NiPdSn4 [P4/mmm] / r2SCAN / imaginary part of the dielectric constant due to interband transitions at 0.5 eV: 30 / imaginary part of the dielectric constant due to interband transitions at 0.75 eV: 18 / imaginary part of the dielectric constant due to interband transitions at 1 eV: 16 / imaginary part of the dielectric constant due to interband transitions at 1.25 eV: 19 / imaginary part of the dielectric constant due to interband transitions at 1.5 eV: 26 / imaginary part of the dielectric constant due to interband transitions at 2 eV: 31
Zr₃PdPt₂In₃ [#189] / r2SCAN / imaginary part of the dielectric constant due to interband transitions at 0.5 eV: 10 / imaginary part of the dielectric constant due to interband transitions at 0.75 eV: 23 / imaginary part of the dielectric constant due to interband transitions at 1 eV: 34 / imaginary part of the dielectric constant due to interband transitions at 1.25 eV: 22 / imaginary part of the dielectric constant due to interband transitions at 1.5 eV: 23 / imaginary part of the dielectric constant due to interband transitions at 2 eV: 32
Ba₂Y₂Bi₂S [#139] / r²SCAN+rVV10 / imaginary part of the dielectric constant due to interband transitions at 0.5 eV: 30 / imaginary part of the dielectric constant due to interband transitions at 0.75 eV: 13 / imaginary part of the dielectric constant due to interband transitions at 1 eV: 8.1 / imaginary part of the dielectric constant due to interband transitions at 1.25 eV: 6.0 / imaginary part of the dielectric constant due to interband transitions at 1.5 eV: 5.1 / imaginary part of the dielectric constant due to interband transitions at 2 eV: 9.6
Sr₂Rh₃Sn [#166] / r2SCAN / imaginary part of the dielectric constant due to interband transitions at 3 eV: 7.5 / imaginary part of the dielectric constant due to interband transitions at 5 eV: 6.5